Calculated properties

Compound & Case & Functional & Remark & Diffusion barrier of the In_RuV_Ru pair along [2$\bar{1}$$\bar{1}$0] [eV] & Diffusion barrier of the In_RuV_Ru pair along [01$\bar{1}$0] [eV] \\
\hline
In diffusion along the coincidence-site-lattice interface between Ru(0001) and Ti-terminated TiN(111) & domain-matched at 16:13 surface unit cells, 13.9° twist, TiN carrying strains of 0.3% and 0.3% & RPBE & the same calculation in r2SCAN missed its lab check; an idealized interface & 2.30 & 2.30 \\